DFT results

Task: estimate the r2SCAN result for rhombohedral Hf2Zr2GeO10 in R-3m, #166.
Answer: calculated band gap 2.9 eV

Task: estimate the HSE06@PBE result for monoclinic SnHfSiO6 in P2, #3 (pressure: 1.5 GPa).
Answer: calculated band gap 5.3 eV